Calculated properties

r2SCAN+rVV10//rev-vdW-DF2 predicts that the reaction SiBr2N(CH3)2* → SiBrN(CH3)2* + Br* on Si-terminated tetragonal MoSi2(112) (remark: the same calculation in rev-vdW-DF2 missed its lab check) has an activation barrier from the adsorbed reactant of 0.12 eV.
r2SCAN-D4//ωB97X-D3(BJ) gives the gas-phase dissociative electron attachment e⁻ + SiMe3(CF3) → SiMe3⁻ + CF3 (remark: not checked against measurements) a thermochemical threshold energy at 0 K of 3.01 eV.
rev-vdW-DF2//r2SCAN+rVV10 gives the reaction O-[C6H15Si]* + HfCp(NMe2)3 → O-Hf(C5H5)(NMe2)2* + [C6H15Si]NMe2 (HfCp(NMe2)3 = (cyclopentadienyl)tris(dimethylamido)hafnium) at a full inhibitor layer of butyl(dimethylamino)dimethylsilane (bound by SiMe2(nBu)(NMe2) + H* → SiC6H15* + C2H7N; 2.1 per nm²) on amorphous SiO$_2$ surface with an OH density of 4.1 nm⁻² (cell footprint 1.45 nm²) (remark: not checked against measurements; a spectator ligand has slipped on or left its metal; one patch of a glass that a learned potential made; the slab has a lower form) a reaction energy (from the separated reactants to the adsorbed products) of 1.94 eV.
harmonic transition-state theory on rev-vdW-DF2 predicts that CH$_3$C(CH$_2$)N* → CH$_3$C(CH)N* + H* on Mo(110) (remark: this method missed its lab check on barriers) has a log10 of the forward rate constant in s⁻¹ (200 °C) of 9.5, a log10 of the forward rate constant in s⁻¹ (300 °C) of 10.2, a log10 of the forward rate constant in s⁻¹ (400 °C) of 10.6 and a log10 of the backward rate constant in s⁻¹ (300 °C, per site at unit coverages) of 5.5.
ωB97M-V//r2SCAN+rVV10 predicts that the etch step *Hf + *OH + HBr(g) → *Hf-Br + H2O(g) (HBr turning OH into H2O) on aminated m-HfO$_2$(001) with 3.8 bridging NH$_2$ and 3.8 bridging OH per nm² (simulation cell with a 1.06 nm² cross-section parallel to the surface) (remark: not checked against measurements; other bonds change too; the surface is metastable, as it has a lower form) has a reaction energy (from the separated reactants to the separated products) of 0.79 eV, a reaction energy (from the separated reactants to the adsorbed products, before desorption) of -1.56 eV and a desorption energy of the gaseous product of 2.35 eV.
r²SCAN gives monoclinic ZrO$_2$ (space group P21/c) in which yttrium substitutes for 6.25% of the cations, filling one by one consecutive cation layers normal to b of the polar phase, and 1.56% of the oxygen sites are left empty to compensate (Zr$_{30}$Y$_2$O$_{63}$ periodic cell, no epitaxial constraint, relaxed lattice) a mean static permittivity (at fixed strain) of 19.9, a mean optical permittivity of 4.77, a lowest principal static permittivity (at fixed strain) of 16.6, a middle principal static permittivity (at fixed strain) of 20.9 and a highest principal static permittivity (at fixed strain) of 22.2.
r2SCAN+rVV10 with spin–orbit coupling gives an adatom of Hf on free-standing monolayer InSe (remark: such values missed their lab check) a transition level above valence band (+2/+1) of 0.19 eV, a transition level below conduction band (+2/+1) of 1.85 eV and a transition level relative to the vacuum level (+2/+1) of -6.05 eV.
RPBE//rev-vdW-DF2 predicts that the reaction CH3CH* → CH3C* + H* on Ir(111) (remark: the saddle is mainly another motion than the bond's breaking) has an activation barrier from the adsorbed reactant of 0.00 eV.
HSE06 on r2SCAN geometries predicts that an O atom (neighbours Zn at 2.06 Å (which has 5 O), In at 2.15 Å (5 O), In at 2.16 Å (6 O), In at 2.24 Å (6 O); 2.68 Å from the defect) at interstitial H (charge -1; as H on metal; nearest metals In at 1.9 Å, In at 1.9 Å, Zn at 2.7 Å, In at 3.2 Å and In at 3.3 Å) in amorphous multicomponent oxide with In, Ga and Zn cations in a mole ratio of 3:2:1 (remark: such values missed their lab check; a learned potential made the glass; usually not the lowest form at this charge) has a quadrupole coupling C_Q of ¹⁷O of 2.11 MHz and a field-gradient asymmetry η of 0.69.
ωB97M-V//ωB97X-D3(BJ) predicts that gaseous HfOBr2 (name: dibromooxohafnium) has a O 2p share of the orbital emptied by vertical ionization of 53 %, a Br 4p share of the orbital emptied by vertical ionization of 43 % and a root-mean-square radius of the orbital emptied by vertical ionization of 2.2 Å.
rev-vdW-DF2//r2SCAN+rVV10 gives the reaction N-H* + Ru(EtCp)2 → N-Ru(EtCp)* + EtCpH (Ru(EtCp)2 = bis(ethylcyclopentadienyl)ruthenium) on NH-terminated TiN(111) (a full NH monolayer on the sites of the next N layer) (cell footprint 0.93 nm²) (remark: not checked against measurements; the gaseous product is hardly bound there) a reaction energy (from the separated reactants to the adsorbed products) of 1.18 eV.
r²SCAN gives a Si dangling bond (backed by three Si, a model of the Pb1 centre) with added O near the interface of Si$_4$O$_5$N$_2$ on (001)-oriented Si (distance from interface 2 into the Si: 1.1 Å) (remark: one site in one model; the site was built around H, so may be tight; a lower structure may be missing; the passivant also bonds to other atoms; not checked against measurements) a binding energy (positive if bound) relative to a free O atom (charge -1 before and after) of 6.12 eV, a binding energy (positive if bound) relative to a free O atom (Fermi level at the VBM of Si) of 5.24 eV, a binding energy (positive if bound) relative to a free O atom (Fermi level at mid-gap of Si) of 5.62 eV and a binding energy (positive if bound) relative to a free O atom (Fermi level at the CBM of Si) of 6.00 eV.
LC-ωPBE-D3(BJ)/SMD//B3LYP-D4 predicts that aqueous-phase Si–Si bond scission in the SiH$_2$(SiH$_3$)-SiH$_3$ cluster model of Si through acid hydrolysis by H$_3$O⁺ (with 3 extra water molecules treated explicitly, 1 mol L⁻¹ etchant, direct pathway involving no adduct) (remark: this method missed its lab check; the change with temperature is unreliable; probably too high, as the hydronium must stay beside the bond) has a log10 of the Eyring rate per bond in s⁻¹ (80 °C, 1 mol/L of etchant) of -16.2 and a log10 of the Eyring rate per bond in s⁻¹ (160 °C, 1 mol/L of etchant) of -12.6.
ωB97M-V//ωB97X-D3(BJ) predicts that cleavage of free Ru(CO)$_3$(PH$_3$)⁺ into Ru(CO)$_3$ and PH$_3$ with the charge remaining on Ru(CO)$_3$ (remark: not checked against measurements; far from the other functionals) has a dissociation energy at 0 K of 2.00 eV.
CCSD(T)//ωB97X-D3(BJ) predicts that the gas-phase dissociative ionization e⁻ + Ni(NMe2) → Ni + NMe2⁺ + 2 e⁻ (remark: not checked against measurements; spin-contaminated; a ground state's spin is unsure; the ion is taken intact, though it has a lower isomer) has a thermochemical threshold energy at 0 K of 11.38 eV.
PBEsol on r2SCAN geometries gives an extra Ru atom in amorphous Ru50Zr50 (relaxed from the largest voids, mean over sites) (remark: not checked against measurements; a learned potential made the glass) a solution energy (against bulk Ru) of -0.08 eV and a solution energy at the easiest hop's saddle (against bulk Ru) of 1.09 eV.
scalar-relativistic r2SCAN gives an isolated pair of neutral Mg and Ta atoms (lowest electronic state found, relative to the separate atoms) (remark: not checked against measurements; lacks spin-orbit coupling, which matters here) an interaction energy (2.6 Å apart) of -0.588 eV.
r²SCAN predicts that an O atom (bonded to 1 Ga and 3 Zn; 3.91 Å from the defect) at interstitial H (charge +1; as a hydroxyl; nearest metals Zn at 2.3 Å, Zn at 2.5 Å, Zn at 2.5 Å, In at 2.6 Å and Ga at 2.7 Å) in amorphous multicomponent oxide with In, Ga and Zn cations in a mole ratio of 1:1:4 (remark: such values missed their lab check; a learned potential made the glass) has a quadrupole coupling C_Q of ¹⁷O of -2.83 MHz and a field-gradient asymmetry η of 0.45.
LAK on r2SCAN geometries gives a Zn atom (bonded to 4 O at 1.94 to 2.15 Å) in amorphous Ga-Zn oxide (Ga:Zn = 1:5) (defect-free, quenched sample 1) (remark: such values missed their lab check; a learned potential made the glass) a quadrupole coupling C_Q of ⁶⁷Zn of 21.2 MHz.
HSE06 ΔSCF predicts that an O atom (bonded to 1 Al at 1.80 Å, 1 Ga at 1.83 Å and 1 In at 2.14 Å; 2.6 Å from the defect's centre; 0.4 Å into the amorphous Al2O3 from the interface) at an O vacancy with added F (charge +1; 2.3 Å into the amorphous Al2O3 from the interface) in a stack of bilayer of a-Al$_2$O$_3$ on top of a-InGaZnO$_4$ (remark: atoms' shifts narrowly missed their lab check; one small model of the interface; the band offset between the layers probably has the wrong sign) has a core-level O 1s binding-energy shift (relative to the mean line inside the amorphous InGaZnO4 without the defect) of 0.80 eV.
PBEsol (partly with r2SCAN force constants) + T-matrix and Boltzmann transport predicts that a substitutional Y impurity at the B site in cubic BAs (zero net charge, vacancy-interstitial-type complex with yttrium off-center, concentration 1x10^20 cm^-3) (remark: the same calculation in r2SCAN missed its lab check; from a small supercell, whose images affect the defect strongly) has a lattice thermal conductivity at 300 K (free paths limited by boundaries to 20 nm) of 15.0 W/(m K), a lattice thermal conductivity at 300 K (free paths limited by boundaries to 100 nm) of 30.6 W/(m K) and a lattice thermal conductivity at 300 K (free paths limited by boundaries to 1000 nm) of 47.4 W/(m K).
harmonic transition-state theory on r2SCAN+rVV10//rev-vdW-DF2 predicts that H transfer from CH$_3$CH$_2$OH* to Me-amd* to form HMe-amd* and CH$_3$CH$_2$O* on Cu(111) (HMe-amd: N,N'-dimethylacetamidine, Me-amd: N,N'-dimethylacetamidinate) (remark: the same calculation in rev-vdW-DF2 missed its lab check on barriers) has a log10 of the forward rate constant in s⁻¹ (200 °C, per site at unit coverages) of 12.6, a log10 of the forward rate constant in s⁻¹ (300 °C, per site at unit coverages) of 12.3, a log10 of the forward rate constant in s⁻¹ (400 °C, per site at unit coverages) of 12.1 and a log10 of the backward rate constant in s⁻¹ (300 °C, per site at unit coverages) of 11.7.
ωB97X-D3(BJ) predicts that gaseous Al(nPr)Cl (name: chloro(propyl)aluminium) has a Al-C distance (center to ligand) of 1.978 Å, a Al-Cl distance of 2.124 Å and a C-Al-Cl angle of 114 degrees.
CCSD(T)//ωB97X-D3(BJ) gives dissociative electron attachment to gas-phase WOCl yielding WCl⁻ + O (remark: not checked against measurements; some of this molecule's thresholds have a large triples correction) a thermochemical threshold energy at 0 K of 5.95 eV.
ωB97M(2)//PBE0-D3(BJ) predicts that the gas-phase reaction Zr(OMe)4(py) → Zr(OMe)4 + pyridine (py: pyridine) (remark: not checked against measurements) has a bond dissociation enthalpy at 298 K of 62.6 kJ/mol.
r2SCAN+rVV10 gives EtOH adsorbed on bare β-Ga2O3(010) (molecular adsorption, coverage 0.73 nm⁻²) (remark: the surface is metastable, as it has a lower form) a deformation energy of the surface of 0.35 eV, a deformation energy of the adsorbate of 0.23 eV, an interaction energy of the deformed adsorbate and surface of -2.60 eV and a nonlocal dispersion term of the adsorption energy of -0.27 eV.
rev-vdW-DF2 on r2SCAN+rVV10 geometries gives the reaction Si-O + HCl → Si-Cl + H-O of one molecule with one Si-O bond in Si$_{32}$P$_4$O$_{74}$ supercell representing PSG with Si/P = 8 (single reaction site picked for a low TS: breaking bond 1.63 Å, first shell of attacked Si 4 O, first shell of leaving O 2 Si, angle at leaving atom 137°) (remark: the same calculation in r2SCAN+rVV10 missed its lab check on reaction energies; the glass is a bond-switching model) a reaction energy (from the free gas and the empty glass, negative if favourable) of 0.52 eV.
LAK on r2SCAN geometries predicts that an O atom (bonded to 2 In, 1 Ga and 1 Zn; 3.16 Å from the defect) at interstitial H (charge -1; as a hydroxyl; nearest metals Zn at 2.5 Å, Ga at 2.5 Å, Zn at 2.5 Å, In at 2.6 Å and In at 2.8 Å) in amorphous multicomponent oxide with In, Ga and Zn cations in a mole ratio of 3:1:1 (remark: such values missed their lab check; a learned potential made the glass; it may ionize in a larger cell; metals trap two of the electrons, and in HSE06 such forms are almost never as stable as charge +1; includes a lasting rearrangement of the glass) has a quadrupole coupling C_Q of ¹⁷O of 1.46 MHz.
harmonic transition-state theory on RPBE//rev-vdW-DF2 gives the reaction CH2CH2I* → C2H4* + I* on Ni(111) (remark: the saddle is mainly another motion than the bond's breaking) a log10 of the forward rate constant in s⁻¹ (200 °C) of 10.0, a log10 of the forward rate constant in s⁻¹ (300 °C) of 10.4, a log10 of the forward rate constant in s⁻¹ (400 °C) of 10.7 and a log10 of the backward rate constant in s⁻¹ (300 °C, per site at unit coverages) of -5.3.
rev-vdW-DF2 gives the BN(a) → B(a) + N(a) dissociation step on the Si-terminated TaSi$_2$(10$\bar{1}$2) facet (remark: this method missed its lab check) an activation barrier from the adsorbed reactant of 0.88 eV.
RPBE//rev-vdW-DF2 predicts that H$_2$ adsorbed on Ru(0001) already carrying 9.8 CO adsorbates per square nanometre (1.02 nm² of surface per periodic cell) (remark: the same calculation in rev-vdW-DF2 missed its lab check on clean surfaces; it may split as it lands) has a change in adsorption energy from the clean surface (positive if weaker) of 0.31 eV.
HSE06 gives interstitial Au in 2H-WS$_2$ (P6$_3$/mmc, No. 194) (remark: a lower state may be missing; this method missed its lab check) a highest stable charge of 1 e and a lowest stable charge of -1 e.